B8 aluminium arsenide, without spin polarization | r²SCAN+rVV10 | enthalpy of formation: -0.3 eV per atom; vs measured: AlAs (F-43m): formation enthalpy = -27.8 kcal/mol (298 K)
tricobalt tetraselenide in P21/m | DFT (r2SCAN) | ρ: 6.08 g/cc | cohesive energy E_c: 3.66 eV per atom | D(E_F): 0.305 per eV per atom; vs measured: Co3Se4 (bornhardtite, Fd-3m): density = 6.17 g/cm³
CdNa2K2SbAs(11-20) surface in R3m | DFT (r2SCAN) | γ_surf: 0.3 J m-2
Ag5S3 in I4/m, without spin polarization | r²SCAN+rVV10 | ρ: 6.60 g/cc | cohesive energy E_c: 3.17 eV per atom | D(E_F): 0.011 per eV per atom
ordered CaTe0.25Se0.75 in R-3m | r²SCAN+rVV10 | compression modulus: 50 GPa
Sn2Ni in Fm-3m | DFT (r2SCAN) | V/N: 20 Å^3/atom
Sn2NiTe3 in Cm | r²SCAN+rVV10 | V/N: 28 Å^3/atom
CuNi2(10-10) surface in P-3m1 | DFT (r2SCAN) | E_vac − E_F: 4.6 eV